{"compound": "2H-molybdenum(IV) sulfide", "system": "carbon-tantalum pair (C_{S}–Ta_{Mo})", "method": "r²SCAN", "binding energy (positive if they attract) (C_S(0) + Ta_Mo(-1) → C_S–Ta_Mo(-1)) [eV]": -0.17, "binding energy (positive if they attract) (C_S(-1) + Ta_Mo(-1) → C_S–Ta_Mo(-2)) [eV]": -0.68}
{"compound": "Ba2ZnB6O12", "space_group": "P-1", "system": "(001) surface, ending in Zn over O", "method": "r²SCAN", "tensile surface stress averaged over directions [N/m]": 0.4}
{"compound": "delafossite silver aluminum oxide", "space_group": "R-3m", "system": "(01-12) surface plane, O-terminated, with AgAl beneath, from the bulk band edges", "method": "HSE", "electron affinity [eV]": 3.38}
{"compound": "La4MgRu", "space_group": "F-43m", "system": "neutral La vacancy, site 24f at 0.31 0 0, La-rich", "method": "r²SCAN", "defect formation energy [eV]": 1.47}
{"compound": "α-quartz SiO2", "space_group": "P3221", "system": "O vacancy", "method": "HSE", "net spin moment (charge +2) [μB]": 0, "net spin moment (charge 0) [μB]": 0, "net spin moment (charge -1) [μB]": 1}
{"compound": "barium borophosphate (BaBPO5)", "space_group": "P3121", "system": "(11-20) surface plane, terminated by 2 O, with 2 O, Ba2P2, 2 O, B, O, 2 O and 2 O beneath, from the bulk band edges", "method": "r²SCAN", "ionization energy [eV]": 7.15}
{"compound": "Al10ZnO16", "space_group": "R3m", "system": "silicon replacing aluminum (Si_{Al}), site 3a at 0 0 0.31", "method": "DD-RSH-CAM", "remark": "further charges may be stable", "transition level above valence band (+1/0) [eV]": 8.14, "transition level below conduction band (+1/0) [eV]": 0.36}
{"compound": "wurtzite GaN", "space_group": "P63mc", "system": "Sc on Ga's site next to interstitial Ga", "method": "r²SCAN", "remark": "Sc_Ga–Ga_i(+3) has rearranged away from the named sites; Sc_Ga–Ga_i(+1) has rearranged away from the named sites", "transition level above valence band (+3/+1) [eV]": 1.89}
{"compound": "SnHgCu2Te2Se2", "space_group": "C2", "system": "(110) surface plane, Hg-terminated, with Te beneath and, on the other side, Se-terminated, with Cu, Se and Sn beneath", "method": "r2SCAN+rVV10", "mean surface energy [J/m²]": 0.57, "mean tensile surface stress averaged over directions [N/m]": 0.7}
{"compound": "ScBiO4", "space_group": "Cmmm", "system": "tin replacing bismuth (Sn_{Bi}), in equilibrium with the phases into which the crystal would decompose", "method": "r2SCAN with HSE06 band edges", "remark": "further charges may be stable", "formation energy with Fermi level at valence band top (charge +1) [eV]": 1.85, "formation energy with Fermi level at valence band top (charge 0) [eV]": 1.45, "formation energy with Fermi level at valence band top (charge -1) [eV]": 2.08}
{"compound": "cobalt sulphate (CoSO4)", "space_group": "Cmcm", "system": "(110) surface plane, terminated by half a layer of Co, with O beneath, from the bulk band edges", "method": "r2SCAN+U", "ionization energy [eV]": 7.13}
{"compound": "Ta5As4", "space_group": "I4/m", "system": "(310) surface, ending in As (out of TaAs) over Ta, As, Ta (out of TaAs) and Ta", "method": "r²SCAN", "work function [eV]": 3.84}